Calculated properties

PBE+U gives C7ErGd4Re2 (Cmmm) a formation enthalpy of -0.3 eV per atom.
optB88-vdW predicts that Al6As2InN5 (Imm2) (remark: doubtful: it includes the strain energy of another functional's geometry) has a formation enthalpy of -1.0 eV per atom.
optB88-vdW gives TiNbCu2 (P4mm) (remark: doubtful: it includes the strain energy of another functional's geometry) a formation enthalpy of 0.0 eV per atom.
revTPSS predicts that NaLiHg2Te2 (P-3m1) (remark: doubtful: it includes the strain energy of another functional's geometry) has a formation enthalpy of -0.3 eV per atom.
MACE-MPA-0 (machine-learned potential) predicts that Ta2TiVC4 (P2/m) has a formation enthalpy of -0.7 eV per atom.
WC predicts that Mo4SeTe7 (Pm) (remark: doubtful: it includes the strain energy of another functional's geometry) has a formation enthalpy of -0.3 eV per atom.
r²SCAN predicts that Pt2GeSi (Pmc21) (remark: doubtful: it includes the strain energy of another functional's geometry) has a formation enthalpy of -0.6 eV per atom.
GGA-PBE predicts that HfPdSi2 (Pmma) has a formation enthalpy of -0.5 eV per atom.